First-principles data

With RPBE on r2SCAN geometries, we obtain for an Os-for-B substitution (Os(B)) in titanium diboride (TiB2) (No. 191) (remark: not checked against measurements; may not be converged with the cell's size) a solution energy (against bulk Os and bulk B) of 7.88 eV.

With LAK on r2SCAN geometries, we obtain for ZnSe (F-43m) with Al on 3.12% of the Zn sites (6.9×10²⁰ cm⁻³) (periodic array of neutral dopants, at the undoped r2SCAN lattice, no spin-orbit coupling) (remark: not checked against measurements) a number of free electrons per dopant of 1.

With transition-state theory with Eckart tunneling on CCSD(T)//ωB97X-D3(BJ), we obtain for the gas-phase formation of MoClI3 and HI from MoI4 and HCl by protonolysis (remark: the same calculation in ωB97M-V missed its lab check on rates; part of the path wasn't followed, so the barrier may be higher; its basis overbinds saddles with such heavy atoms, so the barrier is probably too low) a log10 of the rate constant in cm³ molecule⁻¹ s⁻¹ (100 °C, high-pressure limit) of -19.9, a log10 of the rate constant in cm³ molecule⁻¹ s⁻¹ (200 °C, high-pressure limit) of -18.4, a log10 of the rate constant in cm³ molecule⁻¹ s⁻¹ (300 °C, high-pressure limit) of -17.3 and a log10 of the rate constant in cm³ molecule⁻¹ s⁻¹ (400 °C, high-pressure limit) of -16.6.

Calculations on an O atom (neighbours Zn at 2.00 Å (which has 4 O), In at 2.12 Å (5 O), In at 2.20 Å (4 O), Zn at 2.27 Å (5 O); 2.88 Å from the defect) at an O vacancy (charge 0; the missing O was bonded to 3 In and 1 Zn; nearest metals Zn at 1.9 Å, In at 1.9 Å, In at 2.1 Å, In at 2.3 Å and Ga at 3.3 Å) in amorphous In-Ga-Zn-O (In:Ga:Zn = 2:1:3) (broadened by 1 eV, energy scale aligned to the experimental peak of ZnO) with r2SCAN with a full core hole (remark: such values missed their lab check; a learned potential made the glass) yield an onset of the O K-edge absorption (where the cross-section reaches 0.25 Mb) of 530.68 eV, a centroid of the O K-edge absorption (over 528 to 548 eV) of 538.15 eV, a peak energy of the O K-edge absorption (1st of 5 peaks) of 531.7 eV, a peak energy of the O K-edge absorption (2nd of 5 peaks) of 533.9 eV, a peak energy of the O K-edge absorption (3rd of 5 peaks) of 537.2 eV and a peak energy of the O K-edge absorption (4th of 5 peaks) of 539.2 eV.

With BEEF-vdW on rev-vdW-DF2 geometries, we obtain for an ordered monolayer of the alkyne C6H10 (R-C≡CH → RCC* + ½ H2, R = butyl) on bare Au(111) substrate (4.58 molecules/nm², 1 per cell) (remark: this kind of calculation missed its lab check; such changes were mostly too negative; without the herringbone reconstruction) a change in work function on coating of -1.99 eV.

Calculations on As in an interstitial position (As(i)) in indium(III) phosphide (InP) (zero net charge, N↑ − N↓ = 1) with r2SCAN + T-matrix (remark: not checked against measurements; leaves out scattering by the defect's spin or reorientation; its structure depends on the supercell's size) yield a lowest resonant phonon-scattering frequency (sharp or broad, from the scattering phase shifts) of 1.2 THz.

Calculations on the band of the bend of NH bonded to Ru and Si (mixed with the bend of CH bonded to two C and Ru; the higher in wavenumber of 2 such; one mode per cell) at the reacting site after the step N-H* + RuCp2 → N-Ru(C5H5)* + CpH on β-Si3N4(0001) with 6.0 NH2/nm² and 6.0 NH/nm² (slab model with a cell area of 1.5 nm²) with rev-vdW-DF2 (remark: not checked against measurements; the product may have lower forms) yield an infrared intensity (per cell, field normal to the surface) of 36 km/mol.

Calculations on the reaction Sc(Me-amd)Cp2* → Sc(cyclo[CCHCHCHCH])(Me-amd)(Cp)* + H* on Al/Sc-terminated Al3Sc(111) precovered with 2.5 CH3CH(CH2)CH3 per nm² (2.03 nm² cell, Me-amd: N,N'-dimethylacetamidinate) with rev-vdW-DF2 (remark: this method missed its lab check on clean surfaces' barriers) yield an activation barrier from the adsorbed reactant of 1.38 eV.